According to r²SCAN, CaCuAu4 (C2/m) has a plasma frequency of 4.39 eV, a rms Fermi velocity of 7.34 ×10⁵ m/s, a resistivity times mean free path of 19.6 ×10⁻¹⁶ Ω m², a lowest plasma frequency of 3.84 eV, a highest plasma frequency of 4.86 eV and a resistivity times mean free path along best axis of 15.9 ×10⁻¹⁶ Ω m².
At the r2SCAN+rVV10 level, YLaSe$_3$ (No. 62) shows an electron mass (along b) of 0.40 m_e, an electron mass (along c) of 0.44 m_e and an electron mass (along a) of 0.48 m_e.
According to r²SCAN, Zn$_2$Ca$_6$N (No. 225) has a plasma frequency of 3.51 eV, a rms Fermi velocity of 4.64 ×10⁵ m/s, a resistivity times mean free path of 19.6 ×10⁻¹⁶ Ω m² and a spin polarisation of current of -16 %.
According to r2SCAN+rVV10, TiCuPS$_5$ (No. 2) has a bulk modulus of 26 GPa.
At the r2SCAN+rVV10 level, Fr$_4$O$_5$Te (No. 79) shows a distance to the next valence band of 0.42 eV.
At the r2SCAN+U level, TaCr$_2$O$_6$ (No. 162) shows a width of hyperbolic range of 0.00 eV and a mean interband ε2 from 800 to 2500 nm of 3.5.
According to r²SCAN, Ba2BiV3O11 (P21/c) has a bulk modulus of 57 GPa.
According to r²SCAN, CuHfB (No. 63) has a wavelength (dip in reflectance) of 520 nm and a reflectance (dip in reflectance) of 44 %.
According to r²SCAN, La2O2(O2) (Immm) has a bulk over shear modulus of 3.48, a longitudinal sound speed of 4.86 km/s, a transverse sound speed of 2.22 km/s, a mean sound speed of 2.50 km/s, a Debye temperature of 292 K and a minimum lattice thermal conductivity of 0.80 W/(m K).
According to r2SCAN+rVV10, BaAu4Bi2 (I4/mmm) has a formation energy of -0.27 eV/atom.
According to r²SCAN, InZn$_5$Sr$_2$ (No. 63) has a bulk modulus of 47 GPa.
According to r²SCAN, La2NiZnC (P4/mmm) has an absorption of a small sphere in water (400 to 700 nm) of 24 μm²/μm³ and an absorption of a small sphere in water (700 to 1350 nm) of 6.8 μm²/μm³.
At the r²SCAN level, ZnPt$_2$Sr$_2$ (No. 71) shows an interband ε2 (0.5 eV) of 18, an interband ε2 (0.75 eV) of 21, an interband ε2 (1 eV) of 22, an interband ε2 (1.25 eV) of 16, an interband ε2 (1.5 eV) of 13 and an interband ε2 (2 eV) of 8.6.
According to r2SCAN+U, ZnNi2O3(O2) (C2/m) has a plasma frequency of 1.97 eV, a rms Fermi velocity of 3.75 ×10⁵ m/s, a resistivity times mean free path of 49.2 ×10⁻¹⁶ Ω m², a lowest plasma frequency of 0.02 eV, a highest plasma frequency of 3.22 eV and a resistivity times mean free path along best axis of 18.6 ×10⁻¹⁶ Ω m².
At the r2SCAN+U level, Pu$_3$HgK$_4$O$_{12}$ (No. 2) shows an energy above hull of 43 meV/atom and a density of 6.86 g/cm³.
According to r2SCAN+rVV10, IBrCl5 (C2) has a mean Bader charge (I) of 1.49 e, a mean Bader charge (Br) of 0.19 e and a mean Bader charge (Cl) of -0.34 e.